At the transition-state theory on r2SCAN+rVV10 level, the reaction B2H6 → B2H6* (in which its B-H bond parts) on amorphous Al2O3 with 7.2 OH/nm² (supercell area 1.11 nm², p_gas = 10 Pa) (remark: this method missed its lab check on sticking probabilities; includes a surface proton's move; one patch of a glass that a learned potential made; other bonds change too; the product can fall back, so it assumes a further step that takes 1 s; the slab has a lower form; with estimated vibrations) shows a log10 of the net rate per site in s⁻¹, ignoring competing reactions (150 °C) of -1.0, a log10 of the net rate per site in s⁻¹, ignoring competing reactions (250 °C) of -3.1, a log10 of the net rate per site in s⁻¹, ignoring competing reactions (350 °C) of -4.6 and a log10 of the net rate per site in s⁻¹, ignoring competing reactions (450 °C) of -5.7. At the transition-state theory on ωB97M-V//r2SCAN+rVV10 level, the reaction SiMe2(NMe2)2 → SiMe2(NMe2)* + NMe2* (SiMe2(NMe2)2 = bis(dimethylamino)dimethylsilane) on amorphous TiO2 with 4.1 OH/nm² (supercell area 1.46 nm², p_gas = 10 Pa) (remark: r2SCAN+rVV10 missed its lab check on sticking probabilities; a lower path may exist; one patch of a glass that a learned potential made; the product can fall back, so it assumes a further step that takes 1 s; with estimated vibrations) shows a log10 of the net rate per site in s⁻¹, ignoring competing reactions (150 °C) of -3.5, a log10 of the net rate per site in s⁻¹, ignoring competing reactions (250 °C) of -6.1, a log10 of the net rate per site in s⁻¹, ignoring competing reactions (350 °C) of -8.0 and a log10 of the net rate per site in s⁻¹, ignoring competing reactions (450 °C) of -9.5. According to transition-state theory on r2SCAN+rVV10, the reaction Ru(tmm)(CO)3 → Ru(tmm)(CO)2* + CO* (Ru(tmm)(CO)3 = tricarbonyl(trimethylenemethane)ruthenium) at a full inhibitor layer of HCOOH (bound by HCOOH → CHO2* + ½ H2; 7.6 per nm²) on bare Ru(0001) surface (supercell area 1.57 nm², p_gas = 10 Pa) (remark: not checked against measurements; the inhibitors move aside, over an unknown barrier; with estimated vibrations) has a log10 of the net rate per site in s⁻¹, ignoring competing reactions (150 °C) of -21.4, a log10 of the net rate per site in s⁻¹, ignoring competing reactions (250 °C) of -17.5 and a log10 of the net rate per site in s⁻¹, ignoring competing reactions (350 °C) of -14.9. According to transition-state theory on HSE06-D3(BJ)//r2SCAN+rVV10, the reaction Si3H8 → SiH(SiH3)2* + H* (opening one of the surface's Si-Si bonds) on Si(100)-(2×1) with two H per dimer, one on each dimer atom (supercell area 1.18 nm², p_gas = 10 Pa) (remark: r2SCAN+rVV10 missed its lab check on sticking probabilities; with estimated vibrations) has a log10 of the net rate per site in s⁻¹, ignoring competing reactions (150 °C) of -19.6, a log10 of the net rate per site in s⁻¹, ignoring competing reactions (250 °C) of -15.8, a log10 of the net rate per site in s⁻¹, ignoring competing reactions (350 °C) of -13.2 and a log10 of the net rate per site in s⁻¹, ignoring competing reactions (450 °C) of -11.2. According to transition-state theory on rev-vdW-DF2//r2SCAN+rVV10, the reaction Ru(tmm)(CO)3 → Ru(tmm)(CO)2* + CO (Ru(tmm)(CO)3 = tricarbonyl(trimethylenemethane)ruthenium) at a full inhibitor layer of (dimethylamino)dimethyl(octyl)silane (bound by SiMe2(nOct)(NMe2) + H* → SiC10H23* + C2H7N; 0.7 per nm²) on methylated amorphous SiO2 as a model for SiOCH, with 2.8 Si–CH3 nm⁻² and 1.4 OH nm⁻² (supercell area 1.45 nm², p_gas = 10 Pa) (remark: not checked against measurements; one patch of a glass that a learned potential made; the slab may have a lower form; with estimated vibrations) has a log10 of the net rate per site in s⁻¹, ignoring competing reactions (150 °C) of -19.7, a log10 of the net rate per site in s⁻¹, ignoring competing reactions (250 °C) of -16.0 and a log10 of the net rate per site in s⁻¹, ignoring competing reactions (350 °C) of -13.5. At the transition-state theory on r2SCAN+rVV10 level, the reaction [C6H5S]* + HfCp(NMe2)3 → NMe2* + [C6H5S]Hf(C5H5)(NMe2)2 (HfCp(NMe2)3 = (cyclopentadienyl)tris(dimethylamido)hafnium) at a full inhibitor layer of benzenethiol (bound by PhSH → C6H5S* + ½ H2; 5.4 per nm²) on bare Cu(111) (1.48 nm² cell, gas at 10 Pa) (remark: not checked against measurements; a surface atom is drawn up, over an unknown barrier; an inhibitor lifts off the surface, over an unknown barrier; from a constrained structure, not a true saddle; the product can fall back, so it assumes a further step that takes 1 s; with estimated vibrations) shows a log10 of the net rate per site in s⁻¹, ignoring competing reactions (150 °C) of -28.6, a log10 of the net rate per site in s⁻¹, ignoring competing reactions (250 °C) of -23.2 and a log10 of the net rate per site in s⁻¹, ignoring competing reactions (350 °C) of -19.1. At the transition-state theory on r2SCAN+rVV10 level, the reaction HfCl4 → HfCl3* + Cl* at a full inhibitor layer of C6H6 (bound by C6H6 → C6H5* + ½ H2; 2.7 per nm²), less one molecule per cell, on bare W(110) surface (supercell area 1.48 nm², p_gas = 10 Pa) (remark: not checked against measurements; from a constrained structure, not a true saddle; the product can fall back, so it assumes a further step that takes 1 s; with estimated vibrations) shows a log10 of the net rate per site in s⁻¹, ignoring competing reactions (150 °C) of 1.0, a log10 of the net rate per site in s⁻¹, ignoring competing reactions (250 °C) of 0.9 and a log10 of the net rate per site in s⁻¹, ignoring competing reactions (350 °C) of 0.8. At the transition-state theory on ωB97M-V//r2SCAN+rVV10 level, the reaction [C2H2N3]* + Hf(NMe2)4 → NMe2* + [C2H2N3]Hf(NMe2)3 (Hf(NMe2)4 = tetrakis(dimethylamido)hafnium) at a full inhibitor layer of 1,2,4-triazole (bound by triazole + NH2* → C2H2N3* + NH3; 3.4 per nm²), less one molecule per cell, on amorphous Si3N4 with surface densities of 4.3 NH2 and 4.3 NH per nm² (supercell area 1.16 nm², p_gas = 10 Pa) (remark: not checked against measurements; its edge-sharing tetrahedra may be unusually reactive; one patch of a glass that a learned potential made; the slab has a lower form; with estimated vibrations) shows a log10 of the net rate per site in s⁻¹, ignoring competing reactions (150 °C) of -11.0, a log10 of the net rate per site in s⁻¹, ignoring competing reactions (250 °C) of -9.8 and a log10 of the net rate per site in s⁻¹, ignoring competing reactions (350 °C) of -9.1. At the transition-state theory on rev-vdW-DF2//r2SCAN+rVV10 level, the reaction Ru(EtCp)2 → C14H17Ru* + H* (by C-H scission; Ru(EtCp)2 = bis(ethylcyclopentadienyl)ruthenium) at a full inhibitor layer of butanal (bound by butanal → C4H7O* + ½ H2; 6.1 per nm²) on bare Co(0001) surface (supercell area 1.47 nm², p_gas = 10 Pa) (remark: not checked against measurements; a structure isn't fully relaxed; from a constrained structure, not a true saddle; the final products' energy is unknown; the inhibitors move aside, over an unknown barrier; with estimated vibrations) shows a log10 of the net rate per site in s⁻¹, ignoring competing reactions (150 °C) of -45.8, a log10 of the net rate per site in s⁻¹, ignoring competing reactions (250 °C) of -37.3 and a log10 of the net rate per site in s⁻¹, ignoring competing reactions (350 °C) of -31.5. At the transition-state theory on ωB97M-V//r2SCAN+rVV10 level, the reaction O-[C3H9Si]* + Hf(NMe2)4 → O-Hf(NMe2)3* + [C3H9Si]NMe2 (Hf(NMe2)4 = tetrakis(dimethylamido)hafnium) at a full inhibitor layer of (dimethylamino)trimethylsilane (bound by SiMe3(NMe2) + H* → SiC3H9* + C2H7N; 2.5 per nm²), less one molecule per cell, on amorphous HfO2 with 6.7 OH per nm² (1.19 nm² cell, gas at 10 Pa) (remark: not checked against measurements; from a constrained structure, not a true saddle; one patch of a glass that a learned potential made; other bonds change too; with estimated vibrations) shows a log10 of the net rate per site in s⁻¹, ignoring competing reactions (150 °C) of -14.3, a log10 of the net rate per site in s⁻¹, ignoring competing reactions (250 °C) of -13.0 and a log10 of the net rate per site in s⁻¹, ignoring competing reactions (350 °C) of -12.2. According to transition-state theory on r2SCAN+rVV10, the reaction O-H* + Ru(EtCp)(NC4H4) → O-Ru(NC4H4)* + EtCpH (Ru(EtCp)(NC4H4) = (ethylcyclopentadienyl)(pyrrolyl)ruthenium) on amorphous Ta2O5 with 4.7 OH/nm² (supercell area 1.27 nm², p_gas = 10 Pa) (remark: this method missed its lab check on sticking probabilities; one patch of a glass that a learned potential made; the product can fall back, so it assumes a further step that takes 1 s; the slab has a lower form; with estimated vibrations) has a log10 of the net rate per site in s⁻¹, ignoring competing reactions (150 °C) of -17.4, a log10 of the net rate per site in s⁻¹, ignoring competing reactions (250 °C) of -11.5, a log10 of the net rate per site in s⁻¹, ignoring competing reactions (350 °C) of -7.1 and a log10 of the net rate per site in s⁻¹, ignoring competing reactions (450 °C) of -5.5. According to transition-state theory on rev-vdW-DF2//r2SCAN+rVV10, the reaction O-H* + SiMe3(NMe2) → O-SiMe3* + HNMe2 (SiMe3(NMe2) = (dimethylamino)trimethylsilane) on amorphous MoO3 with 4.1 OH per nm² (a model of molybdenum's native oxide) (1.46 nm² cell, gas at 10 Pa) (remark: this method missed its lab check on sticking probabilities; a lower, reacted state exists; an electron probably moves on adsorption; from a constrained structure, not a true saddle; one patch of a glass that a learned potential made; the adsorbed molecule is an ion; with estimated vibrations) has a log10 of the net rate per site in s⁻¹, ignoring competing reactions (150 °C) of 1.3, a log10 of the net rate per site in s⁻¹, ignoring competing reactions (250 °C) of 0.5, a log10 of the net rate per site in s⁻¹, ignoring competing reactions (350 °C) of 0.0 and a log10 of the net rate per site in s⁻¹, ignoring competing reactions (450 °C) of -0.4.